Computed values

At the hybrid DFT (HSE06) level, Zr2N2Se (P-3m1) shows a theoretical electronic band gap of 1.14 eV.
At the r²SCANh level, InSnF3 (P4mm) shows a theoretical electronic band gap of 3.92 eV.
At the hybrid DFT (HSE06) level, tetragonal CaCs₂I₄ (I4/mmm) shows a theoretical electronic band gap of 4.78 eV.
According to DFT (r2SCAN), cubic PtRa₂ (Fd3̄m) has a theoretical electronic band gap of 0.00 eV.
According to hybrid DFT (HSE06), monoclinic RhTeBr (C2/m) has a theoretical electronic band gap of 1.46 eV.
According to r²SCAN+rVV10, trigonal Zr₂MnCs₄Cl₁₂ (P3m1) has a theoretical electronic band gap of 0.87 eV.
According to r²SCAN+D4, triclinic NbCu₂Cl₇ (P1) has a theoretical electronic band gap of 0.67 eV.
According to hybrid DFT (HSE06), monoclinic RbAsS₂ (C2/c) has a theoretical electronic band gap of 2.70 eV.
At the DFT (r2SCAN) level, orthorhombic Al₃Mo (Immm) (non-spin-polarized) shows a theoretical electronic band gap of 0.00 eV. In experiments on Al3Mo (phase not stated), the band gap is 0 eV (metallic, no gap).
At the an optimally tuned hybrid with spin-orbit coupling level, BaPbSn2O6 (Imm2) shows a theoretical electronic band gap of 2.99 eV.
According to hybrid DFT (HSE06), tetragonal YSeF (P4/nmm) has a theoretical electronic band gap of 1.86 eV.
According to hybrid DFT (HSE06), tetragonal BeI₂Cl₄ (P4̄) has a theoretical electronic band gap of 3.16 eV.
At the hybrid DFT (HSE06) level, A-type Pr₂O₃ (remark: 4f levels left out) shows a theoretical electronic band gap of 5.18 eV. Experimentally, it has a band gap of 3.8 eV (hexagonal).
According to DFT (r2SCAN), tetragonal TiYSi (P4/nmm) has a theoretical electronic band gap of 0.00 eV.
According to hybrid DFT (HSE06), orthorhombic ordered K₀.₇₅Na₀.₂₅F (Fmm2) has a theoretical electronic band gap of 8.09 eV.
At the hybrid DFT (HSE06) level, monoclinic Sn₂Cs₄Te₇ (C2/c) shows a theoretical electronic band gap of 1.94 eV.